Calculated properties

Calculations on NiSi2P3 in Cc with r2SCAN yield a crystallographic density D_x of 3.358 g/cc, a mean nearest-neighbour (NN) spacing of 2.191 Å, an a-axis length of 6.396 Å, a lattice constant b of 10.97 Å, a unit-cell parameter c of 6.208 Å and a β (conventional cell) of 109.4 °.

Calculations on HgSnZnSe3 in P3m1 with PBEsol yield a crystallographic density D_x of 7.730 g/cc, a mean nearest-neighbour (NN) spacing of 2.763 Å, an a-axis length of 3.967 Å, a unit-cell parameter c of 9.796 Å and a mean bond length between the Hg site and its 6 nearest neighbours of 2.883 Å.